When PRh$_{5}$Sc (space group P4/mmm) is calculated with DFT (r2SCAN), the total magnetic moment per atom is 0.00 Bohr magnetons per atom.

We ran r²SCAN+rVV10 on Cl$_{2}$Ga$_{4}$Te$_{7}$ (space group P2/m) and found that its total magnetic moment per atom is 0.00 Bohr magnetons per atom.

When NbO$_{15}$P$_{5}$ (space group P1) is calculated with DFT (r2SCAN), the total magnetic moment per atom is 0.00 Bohr magnetons per atom.

We ran hybrid DFT (HSE06) on GaPSi (space group Cm) and found that its total magnetic moment per atom is 0.00 Bohr magnetons per atom.

When AgF$_{5}$MgPb (space group P2$_{1}$/c) is calculated with DFT (r2SCAN), the total magnetic moment per atom is 0.00 Bohr magnetons per atom.

When BaY$_{2}$O$_{4}$ (barium yttrium oxide) (space group Pnma) is calculated with DFT (r2SCAN), the total magnetic moment per atom is 0.00 Bohr magnetons per atom.

We ran r²SCAN+rVV10 on AsI$_{2}$LaMg (space group P3m1) and found that its total magnetic moment per atom is 0.00 Bohr magnetons per atom.

When Mo$_{3}$O$_{15}$Te$_{2}$ (space group Cc) is calculated with DFT (r2SCAN), the total magnetic moment per atom is 0.00 Bohr magnetons per atom.

We ran DFT (LDA) on TiMo2Ga (space group Fm-3m) and found that its total magnetic moment per atom is 0.00 Bohr magnetons per atom.

When O$_{4}$Sc$_{2}$Zn (space group Fd-3m) is calculated with DFT (r2SCAN), the total magnetic moment per atom is 0.00 Bohr magnetons per atom.

When half-Heusler LiInSn (space group F-43m) is calculated with DFT (r2SCAN), the total magnetic moment per atom is 0.00 Bohr magnetons per atom.

When Bi$_{2}$F$_{4}$Te (space group R-3m) is calculated with DFT (r2SCAN), the total magnetic moment per atom is 0.00 Bohr magnetons per atom.